First-principles data

Within G0W0@r2SCAN (with r2SCAN's spin-orbit coupling added), Ca2Sb2S5 (P2_1/c, No. 14) is found to have a calculated least direct gap by G0W0 with spin-orbit coupling of 2.49 eV and a calculated excess of the least direct gap over the band gap by G0W0 with spin-orbit coupling of 0.00 eV.
Within r2SCANh, RhGa7Cu8O16 (C2/m, No. 12) is found to have a net moment of 0.00 μB per atom.
CdAsP (Pna2_1, No. 33) was studied in HSEsol, where its calculated band gap equals 1.79 eV.
Within r2SCANh, ordered Bi4Ge2.5Si0.5O12 (I-4, No. 82) is found to have a volume of 15.2 Å³ per atom.
Within the study of a defect (r2SCAN, against HSE06's band edges), aluminum incorporated on the titanium sublattice in Ti3Sr2O8 (C2/m, No. 12) is found to have a dopant's formation energy in mid-gap of 0.66 eV.
SnTi2CaO6 (Amm2, No. 38) was studied in HSE, where its calculated least direct gap equals 2.99 eV, its density equals 4.51 g/cm³ and its energy above competing phases equals 44 meV/atom.
Within an optimally tuned hybrid (PBE-based, with a spin-orbit correction), In2Zn3Se6 (R3, No. 146) is found to have a calculated excess of the least direct gap over the band gap, by the optimally tuned hybrid of 0.00 eV.
In3CrO6 (Ia-3) was studied in r²SCAN, where its volume equals 12.3 Å³ per atom.
Within r²SCAN, the (110) surface of HfPtZn2 (Fm-3m) is found to have a work function of 4.45 eV.
Gd2MgPtO6 (P21/c) was studied in r²SCAN, where its energy of formation equals -2.73 eV per atom.
the Co4Mn3Ge (112) surface (I4/mmm, No. 139) was studied in RPBE, where its surface energy equals 2.06 J/m².
Within r2SCAN+D4, Mo7SiS16 (Cm, No. 8) is found to have a bulk modulus of 55 GPa.
MgSn(BO3)2 (R-3) was studied in r²SCAN, where its density equals 4.53 g/cm³, its energy above competing phases equals -24 meV/atom and its cohesive energy equals 5.92 eV/atom.
The (001) surface of TlAgHgSe3 (Cm) was studied in r²SCAN (remark: on the Ag side of (001), next to Se), where its barrier to splitting gaseous H2 in r2SCAN equals 1.216 eV and its transition-state energy for splitting H2 in r2SCAN equals 1.22 eV.
The (10-11) surface of Pd2As (P-62m) was studied in r²SCAN, where its surface energy equals 0.79 J/m².
Al2Ca3O6 (R3, No. 146) was studied in r2SCAN+rVV10, where its energy of formation equals -3.27 eV per atom. Measurements on Al2Ca3O6 (Pa-3) find a formation enthalpy of -857.5 kcal/mol (298 K).
the IrYSi (101) surface (Pnma, No. 62) was studied in r²SCAN, where its work function equals 2.88 eV.
Within r2SCAN+rVV10, Pd7Se2 (P2_1/c, No. 14) is found to have an energy of formation of -0.18 eV per atom.
Within r²SCAN, InMg2AgS4 (Pmn2_1, No. 31) is found to have a shear modulus of 18 GPa and a Young's modulus of 48 GPa.
Within r²SCAN, AlCo5Fe2 (Pbam, No. 55) is found to have a largest atomic moment of 2.97 μB, a magnetisation of 1.78 T, a size of the spin polarisation at Fermi level of 46 % and a lead of parallel spins over the best other order of 140 meV per magnetic atom.
Within r²SCAN, the LuSeO3F (010) surface (P2_1/m, No. 11) is found to have an ionization potential of 7.01 eV.
Within r²SCAN, HfTl2Te3 (P2_1/m, No. 11) is found to have an energy of formation of -0.69 eV per atom.
Within r²SCAN, ThSrP2 (P6_3/mmc, No. 194) is found to have an electronic permittivity by r2SCAN of 10.76.
Within r2SCAN+rVV10, the OsHg7Cu16Si8Te24S8 (11-1) surface (Cm, No. 8) is found to have a surface energy of 0.51 J/m².
Within r²SCAN, Nb3WP6O24 (R3, No. 146) is found to have an energy of formation of -2.51 eV per atom.
Within r²SCAN, Al3Sc (P6_3/mmc, No. 194) is found to have a density of 3.04 g/cm³, an energy above competing phases of 51 meV/atom, a cohesive energy of 4.13 eV/atom and a states at Fermi level of 0.42 per eV per atom. In experiments on Al3Sc (Pm-3m), the density is 3.032 g/cm³ (X-ray density).
NiCeC2 (Amm2, No. 38) was studied in r²SCAN, where its Young's modulus equals 213 GPa.
Within r²SCAN, W2ZrO8 (C2/c, No. 15) is found to have a density of 6.84 g/cm³, an energy above competing phases of 30 meV/atom and a cohesive energy of 6.70 eV/atom. Experiment gives W2ZrO8 (P213) a density of 5.072 g/cm³.
Within r2SCANh, ordered In0.75Al0.25P (P-43m, No. 215) is found to have a volume of 24.1 Å³ per atom.
Within HSE, Zr15Lu16SiO56 (Cm, No. 8) is found to have a calculated band gap of 5.83 eV.
Ga4Co5Mn (P4/mmm, No. 123) was studied in r2SCAN, from the Fermi surface, where its mean plasma frequency equals 3.91 eV.
α-BeSO4 was studied in r2SCAN+rVV10, where its energy of formation equals -2.01 eV per atom. When BeSO4 (I-4) is measured, the formation enthalpy is -286 kcal/mol (298 K).